DFT results

fluorinated monoclinic HfO2(-111), with 18.3 F per nm², F atom (bonded to Mo; F-Mo 1.81 Å) of intact adsorbed MoF6, coverage 0.76 per nm²
functional: r2SCAN ΔSCF on r2SCAN+rVV10 geometries
remark: its lab check passed, but had no case like this; the surface is metastable, as it has a lower form; a bond of the surface opens; less sure, as electrons probably drifted into a level that the hole pulls down
E<sub>B</sub>(F 1s) (adsorbate-free surface E<sub>vac</sub> = 0, calibrated to one experimental line): 693.59 eV